{"formula": "Mo diffusion along the (20-21)[1-210] symmetric tilt grain boundary in hcp Ru", "xc": "DFT (PBEsol)", "remark": "the same calculation in r2SCAN missed its lab check", "segregation energy from its most stable site in bulk Ru (negative if bound) [eV]": -0.22}